Formula	Space group	Theory	Result
Ga2TeS2	Cc	r2SCAN+rVV10	energy separation between the two highest valence bands 0.27 eV
AlTaO4	Cmmm	DFT-r2SCAN	effective hole mass parallel to b 1.6 m₀; m$_{h}$* along a 1.7 m₀; hole effective mass along the c axis 1.8 m₀
ZnCuIrBa	R3m, rhombohedral	DFT-r2SCAN	electric field gradient V$_{zz}$ at Ba -15.7 ×10²¹ V/m²; Ba quadrupolar asymmetry parameter η$_{Q}$ 0.00; abs(C$_{Q}$) for Ba 89.6 MHz; maximum barium nuclear quadrupole resonance (NQR) frequency 44.8 MHz; electric field gradient V$_{zz}$ at Cu 7.15 ×10²¹ V/m²; Cu quadrupolar asymmetry parameter η$_{Q}$ 0.00
ScAuBaTe$_{3}$	P2$_{1}$/m, monoclinic	r2SCAN+rVV10	B/G ratio 2.32; longitudinal wave speed c$_{L}$ 2.97 km/s; sound velocity v$_{T}$ (shear mode) 1.55 km/s; Debye-averaged speed of sound 1.74 km/s; Debye temperature T$_{D}$ 165 K; minimal lattice thermal conductivity (k$_{min}$) 0.35 W m-1 K-1
Ta2Se9	P-1	r2SCAN+rVV10	mean Bader basin volume V$_{Bader}$ of Ta 13.1 Å^3; mean Bader basin volume V$_{Bader}$ of Se 28.4 Å^3
AcMg3P3	R-3	r2SCAN+rVV10	electric field gradient V$_{zz}$ at Ac -9.95 ×10²¹ V/m²; Ac quadrupolar asymmetry parameter η$_{Q}$ 0.00; electric field gradient V$_{zz}$ at Mg -0.71 ×10²¹ V/m²; Mg quadrupolar asymmetry parameter η$_{Q}$ 0.41; abs(C$_{Q}$) for Mg 3.41 MHz; maximum magnesium nuclear quadrupole resonance (NQR) frequency 0.992 MHz
Ir$_{2}$TiHfSr	I-4m2, tetragonal	DFT-r2SCAN	enthalpy of formation -0.7 eV/atom
SrIrPdAl5	Imm2	DFT-r2SCAN	cell volume per atom 19 Å³/atom
Ba2Zn(BO3)2	R-3m	DFT-r2SCAN	energy separation between the two highest valence bands 0.20 eV
MoLiFr$_{2}$I$_{6}$	Fm-3m, cubic	r2SCAN+U+rVV10	maximum local spin magnetic moment μ$_{spin}$ within a sphere 2.55 Bohr magnetons
cubic Laves phase Ir$_{2}$Nd	-	DFT-r2SCAN	spectral reflectance R(λ) at 450 nm 60 %; spectral reflectance R(λ) at 550 nm 65 %; spectral reflectance R(λ) at 633 nm 69 %; spectral reflectance R(λ) at 650 nm 69 %
Sn$_{5}$Zn$_{2}$Sr$_{5}$	C2/m, monoclinic	DFT-r2SCAN	Drude plasma frequency 2.18 eV; root-mean-square Fermi velocity 3.93 ×10⁵ m/s; λ × ρ$_{0}$ 46.5 ×10⁻¹⁶ Ω m²; minimum plasma energy ħω_p 0.50 eV; largest principal plasma frequency 3.50 eV; ρ$_{0λ}$ along the best axis 18.7 ×10⁻¹⁶ Ω m²